Simulation summary

[GGA-PBEsol] rhombohedral ScAlO3 (R3c): C13 = 99.40 GPa, C33 = 255.6 GPa, C44 = 106.5 GPa, VRH Poisson's ratio = 0.267, v_L (polycrystal) = 8.978 km s⁻¹, polycrystalline shear wave velocity = 5.065 km s⁻¹; vs measured: ScAlO3 (Pnma): transverse speed of sound 4.86 km/s (polycrystal, bulk density 4.15 g/cm3); ScAlO3 (perovskite, Pnma): longitudinal speed of sound 10.08 km/s (isotropic aggregate value)